{"formula": "Sr3TaN3", "sg": "P63/m", "xc": "r²SCAN", "incompressibility [GPa]": 63}
{"formula": "Rb3ErF6", "sg": "Fm-3m", "xc": "r²SCAN", "remark": "4f levels left out", "convex hull distance ΔE_hull [meV atom⁻¹]": 57, "ρ_calc [g cm⁻³]": 4.15}
{"formula": "AgIn3Ti12", "sg": "#123", "xc": "r²SCAN", "Ti–Ag nearest-neighbor distance [Å]": 2.88, "first-neighbor distance r(Ti–Ti) [Å]": 2.88, "Ti–In nearest-neighbor distance [Å]": 2.97}
{"formula": "C16H26FeSe2Si2", "sg": "#2", "xc": "r2SCAN+rVV10", "density-of-states mass of conduction electrons [m_0]": 14, "effective density of states in the conduction band at 300 K [cm^-3]": 1.3e+21, "energy of the next conduction band above the lowest one [eV]": 0.00, "m*_DOS,h [m_0]": 22, "effective DOS N_v (T = 300 K) [cm^-3]": 2.7e+21, "E(VB) − E(VB−1) [eV]": 0.00}
{"formula": "C2FeNb4S4", "sg": "#10", "xc": "r²SCAN", "logarithmic volume derivative of the magnetic moment": 0.15, "B [GPa]": 124}
{"formula": "NiAu", "sg": "P4/nmm", "xc": "r²SCAN", "average interband dielectric loss factor ε″ over the 800–2500 nm band": 54}
{"formula": "CoF8Sb2", "sg": "#12", "xc": "r2SCAN+U+rVV10", "magnetization M [μ_B/atom]": 0.27}
{"formula": "Ga2La2Rh", "sg": "#12", "xc": "r²SCAN", "lightness (L*)": 79, "a* (CIELAB colour)": 0.00, "CIELAB b*": 2, "CIELAB chroma": 2}
{"formula": "CaZn3Zr2", "sg": "#123", "xc": "r²SCAN", "λ at the reflectance dip [nm]": 390, "reflectance at the dip [%]": 45}
{"formula": "AlKO2", "sg": "#227", "xc": "r²SCAN", "electronic band gap at the r2SCAN level without SOC [eV]": 3.72}
{"formula": "Sc2Pd2Ag", "sg": "P4/mbm", "xc": "r²SCAN", "Bader partial charge averaged over Sc sites [e]": 1.63, "Bader partial charge averaged over Pd sites [e]": -1.36, "Bader partial charge averaged over Ag sites [e]": -0.53}
{"formula": "Al10CaCr2", "sg": "#129", "xc": "r²SCAN", "11 component of the elastic stiffness tensor in Voigt notation [GPa]": 158, "12 component of the elastic stiffness tensor in Voigt notation [GPa]": 52.0, "13 component of the elastic stiffness tensor in Voigt notation [GPa]": 40.9, "33 component of the elastic stiffness tensor in Voigt notation [GPa]": 168, "44 component of the elastic stiffness tensor in Voigt notation [GPa]": 61.3, "66 component of the elastic stiffness tensor in Voigt notation [GPa]": 69.3}
{"formula": "Cs2KSnBr6", "sg": "I4/m", "xc": "r2SCAN+rVV10", "ΔH_f [eV atom⁻¹]": -1.53}
{"formula": "AuBaS3Y", "sg": "#63", "xc": "r²SCAN", "shear elastic modulus [GPa]": 28.7, "modulus of elasticity [GPa]": 73.4, "transverse contraction ratio": 0.28, "ρ_calc [g cm⁻³]": 5.92, "B [GPa]": 54.6, "universal elastic anisotropy index": 0.74}
{"formula": "CaF2KMg5NaO22Si8", "sg": "#5", "xc": "r²SCAN", "Si–O nearest-neighbor distance [Å]": 1.58, "Mg–O nearest-neighbor distance [Å]": 1.99, "Mg–F nearest-neighbor distance [Å]": 2.02, "Ca–O nearest-neighbor distance [Å]": 2.35, "Na–O nearest-neighbor distance [Å]": 2.42, "K–O nearest-neighbor distance [Å]": 2.59}
{"formula": "GaRhSe3", "sg": "#62", "xc": "r2SCAN+rVV10", "convex hull distance ΔE_hull [meV atom⁻¹]": 9, "cohesion energy [eV atom⁻¹]": 3.99, "ρ_calc [g cm⁻³]": 5.78}